{"formula": "TiS2", "sg": "P42/mnm", "xc": "LDA", "minimum optical phonon frequency ω_min at the Γ point (imaginary modes negative) [cm^-1]": 51.65}